Calculated properties

## TlCu2O4 (C2/c)
r2SCAN meta-GGA results
remark: Some of its fitted couplings may be false, so none of these values can be relied on
T<sub>N</sub>: 48 K
magnetic transition temperature from mean-field theory (MFT): 79 K
asymptotic Curie temperature: -48 K
spin-wave bandwidth: 53 meV
largest spin-wave velocity: 19 km s⁻¹
smallest spin wave velocity: 9.8 km s⁻¹

## CsAg<sub>2</sub>Cl<sub>3</sub> (Immm, no. 71)
r2SCAN+rVV10 results
electron effective mass along c: 0.35 mₑ
electron effective mass along b: 0.38 mₑ
electron effective mass along the a axis: 0.39 mₑ

## Pd<sub>3</sub>Se<sub>4</sub> (R-3m, no. 166)
r2SCAN+rVV10 results
reflectance (λ = 450 nm): 67 %
reflectance (λ = 550 nm): 71 %
reflectance (λ = 633 nm): 72 %
reflectance (λ = 650 nm): 72 %

## NiTi<sub>6</sub>N<sub>4</sub> (Cmcm, no. 63)
r2SCAN meta-GGA results
absorption cross section per unit volume of a small sphere in water from 400 to 700 nm: 18 μm²/μm³
absorption cross section per unit volume of a small sphere in water from 700 to 1350 nm: 5.3 μm²/μm³

## MnRh5Pd2 (I4/mmm)
r2SCAN meta-GGA results
net magnetization: 0.00 μB/atom

## MgMnAs2O7 (P21/c)
r2SCAN+U results
magnesium electric field gradient (V<sub>zz</sub>): 0.63 ×10²¹ V/m²
EFG asymmetry parameter η at the Mg site: 0.97
absolute value of eQV_zz/h at the magnesium nucleus: 3.04 MHz
highest NQR transition frequency for Mg: 0.808 MHz
manganese electric field gradient (V<sub>zz</sub>): 5.94 ×10²¹ V/m²
EFG asymmetry parameter η at the Mn site: 0.10

## MgAuZn<sub>3</sub> (P2<sub>1</sub>/m, no. 11)
r2SCAN meta-GGA results
ρλ figure of merit along the worst transport axis: 13.8 ×10⁻¹⁶ Ω m²

## Zr<sub>2</sub>Ru<sub>3</sub>Bi<sub>2</sub> (R3m, no. 160)
r2SCAN meta-GGA results
⟨V<sub>Bader</sub>⟩(Zr): 14.3 Å^3
⟨V<sub>Bader</sub>⟩(Ru): 19.8 Å^3
⟨V<sub>Bader</sub>⟩(Bi): 23.6 Å^3

## Y<sub>5</sub>Ni<sub>2</sub>Cu (I4/mcm, no. 140)
r2SCAN meta-GGA results
reflectance (λ = 450 nm): 51 %
reflectance (λ = 550 nm): 56 %
reflectance (λ = 633 nm): 57 %
reflectance (λ = 650 nm): 58 %

## La<sub>2</sub>Sc<sub>2</sub>O (P4/mmm, no. 123)
r2SCAN meta-GGA results
interband contribution to ε<sub>2</sub> at 3 eV: 9.9
interband contribution to ε<sub>2</sub> at 5 eV: 4.4

## Ba<sub>2</sub>AuSn<sub>3</sub> (Fmmm, no. 69)
r2SCAN meta-GGA results
Sn 5p orbital occupancy per atom: 3.3
tin 5p band centre (filled states only, Fermi level at zero): -2.34 eV

## K<sub>2</sub>Pt(NO<sub>2</sub>)<sub>3</sub>Cl<sub>3</sub> (P2<sub>1</sub>/m, no. 11)
r2SCAN meta-GGA results
bandgap pressure coefficient α<sub>P</sub>: 9.1 meV/GPa
calculated volume deformation potential of the band gap a<sub>V</sub>: -0.17 eV
calculated hydrostatic deformation potential of the lowest direct gap (dE/d ln V): -0.17 eV
bulk modulus B: 18.3 GPa